Computed values

Q: What does optB88-vdW give for an In atom occupying a Hg lattice site in stannite Cu<sub>2</sub>HgGeS<sub>4</sub> (doped at 1 in 4, biaxially strained by +1.5% in the (001) plane) (remark: doubtful: it includes the strain energy of another functional's geometry)?
A: The substitution energy E<sub>sub</sub> is -0.35 eV.

Task: estimate the r2SCAN result for a Sb atom occupying a Ge lattice site in β-Ge<sub>3</sub>N<sub>4</sub> in P6<sub>3</sub>/m (1/12 substitution) (remark: doubtful: it includes the strain energy of another functional's geometry).
Answer: substitution energy E<sub>sub</sub> 3.79 eV

Q: What does PBEsol give for a Cd atom occupying a Ga lattice site in chalcopyrite AgGaTe<sub>2</sub> (1/8 substitution) (remark: doubtful)?
A: The substitution energy E<sub>sub</sub> is 0.38 eV.

Task: estimate the PET-OMat-S (machine-learned potential) result for an In atom occupying an Al lattice site in NiCuAl in I4mm (1/9 substitution).
Answer: substitution energy E<sub>sub</sub> 1.44 eV

Task: estimate the TPSS result for Ga substituting for C (next to 4 C) in SiC in Pmm2 (under +2.4% of biaxial strain in the (010) plane, 1 in 16) (remark: doubtful: it includes the strain energy of another functional's geometry).
Answer: substitution energy E<sub>sub</sub> -2.73 eV

Q: What does r2SCAN give for a Se atom occupying a Sb lattice site (next to 2 Ga and 2 In) in In<sub>2</sub>GaSb<sub>3</sub> in Cm (1/15 substitution) (remark: doubtful)?
A: The substitution energy E<sub>sub</sub> is -0.23 eV.

Task: estimate the PET-OMat-S (machine-learned potential) result for a Ta atom occupying a Sn lattice site in ordered Sn<sub>0.5</sub>Si<sub>0.5</sub>O<sub>2</sub> in C222<sub>1</sub> (1/4 substitution).
Answer: substitution energy E<sub>sub</sub> -3.70 eV

Task: estimate the PBE+D3(BJ) result for Ge substituting for Si in α-quartz SiO2 in P3221 (1 in 9) (remark: doubtful: it includes the strain energy of another functional's geometry).
Answer: substitution energy E<sub>sub</sub> 3.68 eV